Computed values

Within r2SCAN+D4, the (0001) platinum dibismuthide surface (P31m, trigonal) is found to have an E_surf of 0.33 J/m^2.